Computed values

| Formula | System | Functional | Remark | Energy of dissociation at 0 K [eV] |
|---|---|---|---|---|
| unimolecular decomposition WO2(NH2)⁻ → O + WO(NH2)⁻ in vacuum | - | ωB97M-V//ωB97X-D3(BJ) | not checked against measurements; a ground state's spin is unsure | 7.94 |
| gas-phase bond cleavage in OsO3⁻ yielding OsO2 + O⁻ | - | ωB97M-V//ωB97X-D3(BJ) | not checked against measurements | 7.02 |
| unimolecular dissociation pathway Ti(NH2)3⁻ → NH2⁻ + Ti(NH2)2 in vacuum | - | ωB97M-V//ωB97X-D3(BJ) | not checked against measurements; a ground state's spin is unsure; spin-contaminated; more diffuse functions might bind the anion more; the ion is at best metastable | 3.26 |
| dissociation of rearranged RuH2Cl2⁺ into RuHCl2⁺ and H in the gas phase | - | ωB97M-V//ωB97X-D3(BJ) | not checked against measurements | 3.14 |
| breakup of free FeCl(CO)3⁺ into the CO⁺ fragment ion and its neutral partner FeCl(CO)2 | - | ωB97M-V//ωB97X-D3(BJ) | not checked against measurements; far from the other functionals; a ground state's spin is unsure | 7.31 |
| gas-phase dissociation Ge(tBu)Cl3⁺ → Ge(tBu)Cl2⁺ + Cl | - | ωB97M-V//ωB97X-D3(BJ) | not checked against measurements | 1.92 |
| breakup of the free SeBr⁺ molecular ion into atomic selenium and Br⁺ | - | ωB97M-V//ωB97X-D3(BJ) | not checked against measurements | 4.81 |
| the gas-phase dissociation iPr-amd⁻ → (CH3)2CHNCNCH(CH3)2⁻ + CH3 | parent molecule: the neutral radical of the N,N'-diisopropylacetamidinato ligand | ωB97M-V//ωB97X-D3(BJ) | not checked against measurements | 3.44 |
| reaction Pt(CO)4⁺(g) → Pt(CO)3⁺(g) + CO(g) | - | ωB97M-V//ωB97X-D3(BJ) | not checked against measurements; far from the other functionals | 0.73 |
| the gas-phase dissociation IrH2F⁺ → IrH2⁺ + F | - | ωB97M-V//ωB97X-D3(BJ) | not checked against measurements | 3.32 |
| gas-phase Cl-loss channel [GaCl2(OSiH3)]⁺ → [GaCl(OSiH3)]⁺ + Cl | - | ωB97M-V//ωB97X-D3(BJ) | not checked against measurements | 1.66 |
| formation of the Cl⁺ fragment ion from gaseous HfFCl2⁺ by neutral loss of HfFCl | - | ωB97M-V//ωB97X-D3(BJ) | not checked against measurements | 10.22 |
| gas-phase dissociation RhCp(CO)(PF3)⁻ → Rh(CO)(PF3)⁻ + Cp | - | ωB97M-V//ωB97X-D3(BJ) | not checked against measurements | 2.38 |
| the gas-phase dissociation Si2Cl6⁻ → Si(SiCl3)Cl2⁻ + Cl | - | ωB97M-V//ωB97X-D3(BJ) | not checked against measurements | 2.63 |
| the gas-phase dissociation RuHCl2⁺ → RuCl2 + H⁺ | - | ωB97M-V//ωB97X-D3(BJ) | not checked against measurements | 5.93 |
| the gas-phase dissociation AuMe3(PMe3)⁺ → AuMe2(PMe3)⁺ + CH3 | - | ωB97M-V//ωB97X-D3(BJ) | not checked against measurements | 0.78 |
| gas-phase dissociation ZnMe(nPr)⁺ → ZnMe⁺ + nPr | - | ωB97M-V//ωB97X-D3(BJ) | not checked against measurements | 1.77 |
| the gas-phase dissociation Ru(allyl)(CO)⁺ → Ru(CO)⁺ + allyl | - | ωB97M-V//ωB97X-D3(BJ) | not checked against measurements | 3.28 |
| formation of the PtO⁻ product ion from gas-phase PtO(OH)⁻ by OH loss | - | ωB97M-V//ωB97X-D3(BJ) | not checked against measurements | 4.14 |
| gas-phase bond cleavage in RhFCl2⁻ yielding RhFCl + Cl⁻ | - | ωB97M-V//ωB97X-D3(BJ) | not checked against measurements; a ground state's spin is unsure | 2.30 |
| gas-phase dissociation RuCp(SiH3)(CO)⁺ → Ru(SiH3)(CO) + Cp⁺ | - | ωB97M-V//ωB97X-D3(BJ) | not checked against measurements | 5.43 |
| unimolecular decomposition of gaseous Sn(CF3)⁻ to CF3 and the atomic anion Sn⁻ | - | ωB97M-V//ωB97X-D3(BJ) | not checked against measurements | 2.89 |
| gas-phase dissociation NHtBu⁺ (rearranged) → tBu + NH⁺ | parent molecule: tert-butylaminyl radical | ωB97M-V//ωB97X-D3(BJ) | not checked against measurements; a ground state's spin is unsure | 11.83 |
| gas-phase dissociation In(O)Me⁺ → InMe + O⁺ | - | ωB97M-V//ωB97X-D3(BJ) | not checked against measurements | 8.68 |
| unimolecular decomposition IrI(CO)2⁻ → I + Ir(CO)2⁻ in vacuum | - | ωB97M-V//ωB97X-D3(BJ) | not checked against measurements | 3.17 |
| the gas-phase dissociation Hf(NMe2)(OH)3⁺ → Hf(NMe2)(OH)2 + OH⁺ | - | ωB97M-V//ωB97X-D3(BJ) | not checked against measurements | 11.22 |
| formation of the O⁺ fragment ion from gaseous SeO2(OH)⁺ by neutral loss of SeO(OH) | - | ωB97M-V//ωB97X-D3(BJ) | not checked against measurements | 5.79 |
| the gas-phase dissociation SbCl2I⁺ → SbCl2 + I⁺ | - | ωB97M-V//ωB97X-D3(BJ) | not checked against measurements | 2.78 |
| the gas-phase dissociation Rh(MeCp)(CO)2⁺ → Rh(MeCp)(CO)⁺ + CO | - | ωB97M-V//ωB97X-D3(BJ) | not checked against measurements; far from the other functionals | 1.58 |
| gas-phase dissociation CF3Cl⁻ (much stretched) → CF3 + Cl⁻ | - | ωB97M-V//ωB97X-D3(BJ) | not checked against measurements | 0.54 |
| gas-phase dissociation ZrCpMe⁺ → ZrCp + CH3⁺ | - | ωB97M-V//ωB97X-D3(BJ) | not checked against measurements; a ground state's spin is unsure | 7.13 |
| the gas-phase dissociation SiF2(OtBu)⁺ → SiF(OtBu)⁺ + F | - | ωB97M-V//ωB97X-D3(BJ) | not checked against measurements | 6.13 |